At the perturbation theory (r2SCAN) level, HgMo3S6 (P6_322) (temperature: 900, bands: hse06, carriers: holes, doping: 19) shows a high-frequency dielectric constant used as input to AMSET of 9.2.
At the perturbation theory (r2SCAN) level, CuInSiTe4 (I-4) (temperature: 900, bands: hse06, carriers: electrons, doping: 19) shows a high-frequency dielectric constant used as input to AMSET of 10.3.
According to perturbation theory (r2SCAN), rhombohedral bismuth(III) telluride (temperature: 300, bands: hse06, carriers: holes, doping: 19) has a high-frequency dielectric constant used as input to AMSET of 24.0.
At the perturbation theory (r2SCAN) level, BaGe2As2 (P4_2mc) (temperature: 900, bands: hse06, carriers: holes, doping: 19) shows a high-frequency dielectric constant used as input to AMSET of 12.4.
At the perturbation theory (r2SCAN) level, Cu2CdSiTeSe3 (Cm) shows a high-frequency dielectric constant used as input to AMSET of 9.1.
According to perturbation theory (r2SCAN), Ba2SiSb4 (I-42d) (temperature: 300, bands: hse06, carriers: electrons, doping: 19) has a high-frequency dielectric constant used as input to AMSET of 13.7.
At the perturbation theory (r2SCAN) level, BiRhTe (P2_13) (temperature: 600, bands: hse06, carriers: electrons, doping: 19) shows a high-frequency dielectric constant used as input to AMSET of 32.4.
At the perturbation theory (r2SCAN) level, Sr2HfZrN4 (R-3m) (temperature: 300, bands: hse06, carriers: electrons, doping: 19) shows a high-frequency dielectric constant used as input to AMSET of 8.8.